Computed values

zircon-type ZrSiO$_4$, S-for-O substitution
functional: r2SCAN
shortest S–O bond length, q = +4: 1.62 Å
off-center displacement of S (charge state +4): 1.11 Å
shortest S–O bond length, q = +2: 1.69 Å
off-center displacement of S (charge state +2): 0.82 Å
shortest S–Si bond length, q = 0: 1.99 Å
off-center displacement of S (charge state 0): 0.37 Å